Computed values

## Ru(0001), with a quarter layer of O in hcp hollows (2×2), surface Ru atom (bonded to 9 Ru, and to O of the adsorbate; 1.2 Å below the adsorbate-free surface's top heavy atom) beside intact adsorbed MeCHO, coverage 0.99 per nm²
r²SCAN on r²SCAN+rVV10 geometries results
Bader charge on Ru in the ground state: 0.17 e
q_Bader(Ru) with the core hole (hole charge included): -0.13 e

## pristine RuAl(110), surface Ru atom (bonded to H, 6 Al and 4 Ru; level with the adsorbate-free surface's top heavy atom; one of 2 alike) beside reacted H2S (split into S (on Al and Ru) and 2 × H (on Ru)), coverage 1.00 × 10¹⁴ cm⁻²
r²SCAN on r²SCAN+rVV10 geometries results
remark: other products may be lower
Bader charge on Ru in the ground state: -1.63 e
q_Bader(Ru) with the core hole (hole charge included): -1.49 e